First-principles data

When a Ga atom (neighbours O at 1.82, 1.85 and 1.87 Å; nearest metal Zn at 2.88 Å; 1.65 Å from the defect) with the most spin in its sphere at an O vacancy (charge +1; the missing O was bonded to 1 In and 2 Ga; nearest metals Ga at 1.7 Å, In at 2.2 Å, Ga at 2.5 Å, Zn at 3.0 Å and Ga at 3.5 Å) in low-density amorphous InGaZnO4 (5.53 g/cm³) is calculated with r²SCAN (remark: not checked against measurements; a learned potential made the glass; it may ionize in a larger cell; this method's Ga and In couplings were 30 to 70% too small in two measured radicals; the isotropic part lacks core polarization; this form is never the stable one in HSE06), the isotropic ⁶⁹Ga hyperfine coupling is 1802 MHz, the principal ⁶⁹Ga hyperfine value (smallest in size) is 1738 MHz, the principal ⁶⁹Ga hyperfine value (middle in size) is 1740 MHz and the principal ⁶⁹Ga hyperfine value (largest in size) is 1928 MHz.